With dielectric-dependent PBE0, we obtain for the 4H-SiC/a-Ta0.8Al0.2O2.3 interface (remark: a learned potential made the glass) a calculated energy gap of the insulator of 5.67 eV.
Calculations on the 4H-SiC/a-TiO2 interface with dielectric-dependent PBE0 (remark: a learned potential made the glass) yield a calculated energy gap of the insulator of 4.66 eV.
With dielectric-dependent PBE0, we obtain for the 4H-SiC/a-TaO2.14N0.24 interface (remark: a learned potential made the glass) a calculated energy gap of the insulator of 4.78 eV.
With dielectric-dependent PBE0, we obtain for amorphous La0.5Si0.5O1.27N0.32 on GaN (remark: a learned potential made the glass) a calculated energy gap of the insulator of 5.53 eV.
Calculations on the GaN/a-MgO interface with dielectric-dependent PBE0 (remark: a learned potential made the glass) yield a calculated energy gap of the insulator of 5.66 eV.
Calculations on the GaN/a-AlBO3 interface with dielectric-dependent PBE0 (remark: a learned potential made the glass) yield a calculated energy gap of the insulator of 8.48 eV.
Calculations on the 4H-SiC/a-MgO0.73N0.18 interface with dielectric-dependent PBE0 (remark: a learned potential made the glass) yield a calculated energy gap of the insulator of 3.82 eV.
With dielectric-dependent PBE0, we obtain for the GaN/a-Nb0.5Si0.5O1.37N0.59 interface (remark: a learned potential made the glass) a calculated energy gap of the insulator of 4.21 eV.
Calculations on the 4H-SiC/a-Si0.8P0.2O2.1 interface with dielectric-dependent PBE0 (remark: a learned potential made the glass) yield a calculated energy gap of the insulator of 9.23 eV.
With dielectric-dependent PBE0, we obtain for the GaN/a-La0.9Al0.1O1.5 interface (remark: a learned potential made the glass) a calculated energy gap of the insulator of 5.28 eV.
Calculations on the 4H-SiC/a-Mg2Y2O5 interface with dielectric-dependent PBE0 (remark: a learned potential made the glass) yield a calculated energy gap of the insulator of 5.67 eV.
Calculations on the 4H-SiC/a-Sc0.6Ti0.4O1.24N0.31 interface with dielectric-dependent PBE0 (remark: a learned potential made the glass) yield a calculated energy gap of the insulator of 4.02 eV.